crystal, symmetry, case, method, remark, result
Mg4Si3GeN8, P1, -, mBJ, -, hole effective mass mh* harmonically averaged over directions 1.868 m0
MgZn3Sn2Si2O12, R3, -, DFT (PBEsol), doubtful, hole effective mass mh* harmonically averaged over directions 2.761 m0
In2Al2GaAs5, C2, -, DFT (PBEsol), -, "hole effective mass mh* harmonically averaged over directions 0.114 m0; E_mix (ref. In2Ga3As5 and In2Al3As5, both C2) 1.081 meV atom⁻¹"
Zn6SeSTe4, C2, -, DFT (PBEsol), -, "hole effective mass mh* harmonically averaged over directions 0.216 m0; E_mix (ref. Zn3SeTe2 and Zn3STe2, both C222) 0.026 meV atom⁻¹"
MoSeTe, P-3m1, "sheet, 2 layers", DFT-LDA, doubtful, hole effective mass mh* harmonically averaged over directions 0.735 m0
Hf2PtNiSn2, R3m, -, r2SCAN meta-GGA, -, hole effective mass mh* harmonically averaged over directions 0.492 m0
thallium(I) oxide (Tl2O), R-3m, -, r²SCAN+rVV10, doubtful, hole effective mass mh* harmonically averaged over directions 0.263 m0
CsKAgSbCl6, F-43m, -, DFT (PBE), -, hole effective mass mh* harmonically averaged over directions 0.422 m0; highest phonon frequency at q = 0 for the cell used in the calculation 258.3 cm^-1
Li2AlInSe4, I-4, -, r2SCAN meta-GGA, -, "hole effective mass mh* harmonically averaged over directions 0.583 m0; E_mix (ref. LiInSe2 and LiAlSe2, both I-42d) -0.510 meV atom⁻¹"
Ga3P3H2, R3m, -, PBE+D3(BJ), -, hole effective mass mh* harmonically averaged over directions 0.320 m0; isotropic shear modulus μ (Hill approximation) 33.19 GPa; VRH-averaged elastic modulus E 77.51 GPa; elastic stiffness coefficient c11 128.9 GPa; elastic stiffness coefficient c12 39.35 GPa
AlInP2, P-4m2, -, GLLB-SC, -, hole effective mass mh* harmonically averaged over directions 0.299 m0
BaPb2Ti3O9, P3m1, -, DFT (PBE), doubtful, hole effective mass mh* harmonically averaged over directions 1.651 m0
MgZnCl4, C2/m, "freestanding sheet, number of layers: 1", DFT-LDA, doubtful, hole effective mass mh* harmonically averaged over directions 1.070 m0
Li8PNH2, I-4, -, DFT (PBEsol), -, "hole effective mass mh* harmonically averaged over directions 1.675 m0; isotropic shear modulus μ (Hill approximation) 7.99 GPa; VRH-averaged elastic modulus E 22.34 GPa; highest phonon frequency at q = 0 for the cell used in the calculation 893.5 cm^-1; E_mix (ref. Li4NH and Li4PH, both I41/a) 29.35 meV atom⁻¹; Hill-averaged Poisson ratio 0.398"
Sn3SiO8, C2, -, LAK, doubtful, hole effective mass mh* harmonically averaged over directions 6.293 m0
HfZrN2Cl2, C2/m, "freestanding sheet, number of layers: 1", PBE+D3(BJ), -, hole effective mass mh* harmonically averaged over directions 5.715 m0
HfGeSn2O8, Immm, -, DFT (PBEsol), -, hole effective mass mh* harmonically averaged over directions 1.630 m0
BaLa2ZrO6, P21/c, -, DFT (PBE), doubtful, hole effective mass mh* harmonically averaged over directions 2.992 m0
HgZnSnSe4, I-4, -, DFT (PBEsol), -, hole effective mass mh* harmonically averaged over directions 0.188 m0
Na4Mg4Sb3P, Cm, -, DFT (PBEsol), -, "hole effective mass mh* harmonically averaged over directions 0.247 m0; isotropic shear modulus μ (Hill approximation) 12.57 GPa; VRH-averaged elastic modulus E 31.39 GPa; highest phonon frequency at q = 0 for the cell used in the calculation 312.9 cm^-1; E_mix (ref. NaMgP and NaMgSb, both P63mc) 18.65 meV atom⁻¹; Hill-averaged Poisson ratio 0.248"
Na3Y3Se5S, Cm, -, r2SCAN meta-GGA, -, "hole effective mass mh* harmonically averaged over directions 0.508 m0; highest phonon frequency at q = 0 for the cell used in the calculation 244.0 cm^-1; E_mix (ref. NaYS2 and NaYSe2, both R-3m) 3.065 meV atom⁻¹"
cristobalite silica, P41212, -, revPBE, -, hole effective mass mh* harmonically averaged over directions 1.855 m0
Mg6Al2ScGaO12, Pm, -, RPBE, doubtful, hole effective mass mh* harmonically averaged over directions 3.422 m0
Bi2Sb6SeS5Te6, Pm, -, PBE+D3(BJ), -, "hole effective mass mh* harmonically averaged over directions 0.262 m0; E_mix (ref. BiSb3Se3Te3 and BiSb3S3Te3, both R3m) -0.440 meV atom⁻¹"
Ga2Al3P2As3, Cm, -, DFT (PBE), -, hole effective mass mh* harmonically averaged over directions 0.216 m0
Ge2SSe, P21/m, -, rev-vdW-DF2, -, hole effective mass mh* harmonically averaged over directions 0.482 m0
In2GaP3, Cmc21, -, DFT (PBE), -, "hole effective mass mh* harmonically averaged over directions 0.169 m0; isotropic shear modulus μ (Hill approximation) 36.21 GPa; VRH-averaged elastic modulus E 91.51 GPa; highest phonon frequency at q = 0 for the cell used in the calculation 342.8 cm^-1; E_mix (ref. GaP and InP, both P63mc) 6.963 meV atom⁻¹; Hill-averaged Poisson ratio 0.264"
mercury indium sulfide (HgIn2S4), Fd-3m, -, DFT (PBE), -, hole effective mass mh* harmonically averaged over directions 0.865 m0
Y4Hf3SnO14, R-3m, -, r2SCAN meta-GGA, -, hole effective mass mh* harmonically averaged over directions 1.116 m0
InGaSe2, Pm, -, PBE+D3(BJ), -, "hole effective mass mh* harmonically averaged over directions 0.146 m0; isotropic shear modulus μ (Hill approximation) 17.07 GPa; VRH-averaged elastic modulus E 42.75 GPa; highest phonon frequency at q = 0 for the cell used in the calculation 261.2 cm^-1; E_mix (ref. InSe and GaSe, both R3m) 12.09 meV atom⁻¹"
CsPbI2Br perovskite, P4/mmm, -, DFT (PBE), -, hole effective mass mh* harmonically averaged over directions 0.163 m0
BaSrCu4O4, I-4m2, -, WC, doubtful, hole effective mass mh* harmonically averaged over directions 1.300 m0